formula & case & theory & result \\
\hline
gaseous Si(NMe2)(OMe) & name: (dimethylamido)(methoxo)silicon & ωB97M-V//ωB97X-D3(BJ) & Si 3s character of the orbital vacated on vertical ionization 37 %; Si 3p character of the orbital vacated on vertical ionization 33 %; O 2p character of the orbital vacated on vertical ionization 15 %; N 2p character of the orbital vacated on vertical ionization 5 %; C 2p character of the orbital vacated on vertical ionization 4 %; hole-orbital RMS radius (vertical ionisation) 1.6 angstrom \\
gaseous SiCl2(thf) & name: dichloro(tetrahydrofuran)silicon & ωB97M-V//ωB97X-D3(BJ) & Si 3s character of the orbital vacated on vertical ionization 34 %; Cl 3p character of the orbital vacated on vertical ionization 30 %; Si 3p character of the orbital vacated on vertical ionization 29 %; hole-orbital RMS radius (vertical ionisation) 1.9 angstrom \\
gaseous SiF2 & name: silicon difluoride & ωB97M-V//ωB97X-D3(BJ) & Si 3s character of the orbital vacated on vertical ionization 56 %; F 2p character of the orbital vacated on vertical ionization 22 %; Si 3p character of the orbital vacated on vertical ionization 19 %; hole-orbital RMS radius (vertical ionisation) 1.4 angstrom \\
gaseous SiCl(OH) & name: chloro(hydroxo)silicon & ωB97M-V//ωB97X-D3(BJ) & Si 3s character of the orbital vacated on vertical ionization 40 %; Si 3p character of the orbital vacated on vertical ionization 26 %; Cl 3p character of the orbital vacated on vertical ionization 24 %; hole-orbital RMS radius (vertical ionisation) 1.7 angstrom \\